Computed values

[transition-state theory on HSE06-D3(BJ)//r2SCAN+rVV10] a-SiO2 (4.1 OH/nm²), Mo(CO)6 adsorbed on a full inhibitor layer of benzotriazole (bound by benzotriazole + OH* → C6H4N3* + H2O; 2.1 per nm²), 1.45 nm² supercell, gas pressure 10 Pa (remark: not checked against measurements; one patch of a glass that a learned potential made; the slab has a lower form; with estimated vibrations): base-10 logarithm of the equilibrium fractional coverage of the intact adsorbate at 250 °C, without reactions = -5.9
[transition-state theory on optB88-vdW//r2SCAN+rVV10] bare Ru(0001), phenol adsorbed, 1.01 nm² cell, gas at 10 Pa (remark: not checked against measurements): base-10 logarithm of the equilibrium fractional coverage of the intact adsorbate at 250 °C, without reactions = 0.0
[transition-state theory on optB88-vdW//r2SCAN+rVV10] bare W(110) slab, dichlorobis(cyclopentadienyl)hafnium adsorbed on a full inhibitor layer of aniline (bound by aniline → C6H6N* + ½ H2; 2.0 per nm²), 1.48 nm² supercell, gas pressure 10 Pa (remark: not checked against measurements; with estimated vibrations): base-10 logarithm of the equilibrium fractional coverage of the intact adsorbate at 250 °C, without reactions = -3.8
[transition-state theory on r2SCAN+rVV10] amorphous Si3N4 with 4.3 NH2 and 4.3 NH per nm², bis(cyclopentadienyl)dimethylhafnium adsorbed, 1.16 nm² cell, gas at 10 Pa (remark: not checked against measurements; one patch of a glass that a learned potential made; the slab has a lower form): base-10 logarithm of the equilibrium fractional coverage of the intact adsorbate at 250 °C, without reactions = -6.3
[transition-state theory on HSE06-D3(BJ)//r2SCAN+rVV10] a-Al2O3 (7.2 OH/nm²), butyl(dimethylamino)dimethylsilane adsorbed, 2.22 nm² supercell, gas pressure 10 Pa (remark: not checked against measurements; one patch of a glass that a learned potential made; the slab has a lower form): base-10 logarithm of the equilibrium fractional coverage of the intact adsorbate at 250 °C, without reactions = -4.1
[transition-state theory on rev-vdW-DF2//r2SCAN+rVV10] bare Cu(111) slab, HfCl4 adsorbed on a full inhibitor layer of diethyl sulfide (bound by Et2S → C4H9S* + ½ H2; 2.7 per nm²), less one molecule per cell,, 1.48 nm² supercell, gas pressure 10 Pa (remark: not checked against measurements; with estimated vibrations): base-10 logarithm of the equilibrium fractional coverage of the intact adsorbate at 250 °C, without reactions = -2.8